First-principles data

WF$_{6}$* on Si-terminated tetragonal WSi$_{2}$(112) with H* preadsorbed at 7.2 nm⁻², surface cell area 1.24 nm²
functional: RPBE//rev-vdW-DF2
remark: the same calculation in rev-vdW-DF2 missed its lab check on clean surfaces; the layer rearranges into a higher form than its reference, and a lower one may exist
adsorption energy E$_{ads}$ (negative = bound): 0.21 eV
adsorption energy relative to that on the clean surface (positive = destabilized): 0.48 eV